First-principles data

Calculations on CuAg3Cl4 (space group P-43m) with r²SCAN+D3(BJ) (remark: doubtful: it includes the strain energy of another functional's geometry) yield an energy relative to the composition-weighted average of CuCl and AgCl in their F-43m forms of 0.671 meV atom⁻¹.